r2SCAN meta-GGA run on Mo (molybdenum) (space group #229), Ti_Mo-H_i pair, 108-site supercell, pair separation 1.83 Å, 2 common host neighbors, H coordinated by 3 Mo finished: minimum H-Mo distance = 1.83 angstrom